Calculated properties

formula  symmetry  method  calculated band gap [eV]  experimental value
tetragonal ZnLi2SiS4  #82  HSE06  4.5  ZnLi2SiS4 (orthorhombic): band gap = 3.9 eV
ZnCrSe2  I-42d  PBE  0.0  -
triclinic Ca2B2O5  #2  HSE06  6.3  -
CsICl4  I4/mcm  HSE06  3.5  -
tetragonal MnNaP  #129  HSE06  1.7  -
triclinic Sn2TlCsPo6  #1  HSE06  0.8  -
tetragonal CuTlO  #139  r2SCAN  0.4  -
Cs2LiCuCl4  C2  HSE06  4.3  -